Compound	Space group	Case	Method	Result
Sr4CdSi7	No. 146	-	r2SCAN meta-GGA	shear modulus 26 GPa; Young's modulus 67 GPa
BaAcC4	No. 12	-	r2SCAN meta-GGA	root-mean-square Fermi velocity 7.18 10⁵ m/s; plasma frequency along a 3.95 eV; plasma frequency along b 3.63 eV; plasma frequency along c 3.42 eV
CdTiO3	Pnma	(121) surface	r2SCAN meta-GGA	surface energy 1.1 J/m²
GaSn3Sb4	Pm-3m	-	r2SCAN meta-GGA	energy of formation 0.1 eV per atom
PtSbAs	No. 198	(100) face	r2SCAN meta-GGA	ionization potential 5.0 eV
Sr2SiB2O7	No. 113	-	HSE06 hybrid DFT	computed least direct gap 7.10 eV
Be2PoTe	No. 122	temperature: 300	Boltzmann equation in r²SCAN+rVV10	mean lattice thermal conductivity in r2SCAN with dispersion forces at 300 K 29.6 W/(m K); lattice thermal conductivity in its worst direction at 300 K by the Boltzmann equation in r2SCAN 29.26 W/(m K); ratio of the best direction's lattice thermal conductivity to the worst's at 300 K by the Boltzmann equation in r2SCAN 1.02; mean width of the phonons, as a share of their frequency, at 300 K by the Boltzmann equation in r2SCAN 0.35 %; share of the lattice thermal conductivity that is tunnelling between modes at 300 K by the Boltzmann equation in r2SCAN 0.40 %
Pd3Au2Cd	No. 12	-	r2SCAN meta-GGA	resistivity at 300 K 3 μΩ cm